First-principles data

According to r2SCAN meta-GGA, Heusler MnNi2Sb (No. 225) has an imaginary part of the dielectric constant due to interband transitions at 3 eV of 14 and an imaginary part of the dielectric constant due to interband transitions at 5 eV of 7.8.
At the HSE06 hybrid DFT level, At2Ce2Sn (No. 166) shows a theoretical minimum direct band gap of 0.46 eV.
According to r2SCAN meta-GGA, Al3Sb3Zr10 (No. 189) has a B0 of 113 GPa.
According to r2SCAN meta-GGA, LaNp4O12 (C2/m) has a closest Np–O contact distance of 1.88 Å and a closest La–O contact distance of 2.54 Å.